DFT results

rev-vdW-DF2 predicts that the band of the symmetric Si-C stretch of CH3 bonded to Si (mixed with the symmetric Si-O stretch of O bonded to two Si; one mode per cell) at the reacting site before the step O-SiMe3* + Al2Me6 → O-Al2Me5* + SiMe4 (earlier: SiMe3(NMe2) binds at O-H and loses NMe2 as HNMe2) on α-cristobalite SiO2(101) with 4.9 single silanols per nm² (1.6 nm² cell) (remark: not checked against measurements; less sure, as it couples to atoms that were held) has an infrared intensity I$_⊥$ (per cell, field perpendicular to the surface plane) of 5.8 km/mol. r2SCAN+rVV10 predicts that the band of the symmetric C-H stretch of CH3 bonded to Si (one mode per cell) at the reacting site before the step SiH2CH3* → SiH* + CH4(g) (at two bonded surface atoms (Si-SiH2CH3 and Si-H)) on Si(110) surface with all other sites capped by H (cell area 1.3 nm²) (remark: not checked against measurements) has an infrared intensity I$_⊥$ (per cell, field perpendicular to the surface plane) of 2.7 km/mol.